cleavage of the CF3–CO bond in gas-phase CF3CO, parent molecule: trifluoroacetyl radical | CCSD(T)//ωB97X-D3(BJ) (remark: not checked against measurements) | bond dissociation energy D_0 0.21 eV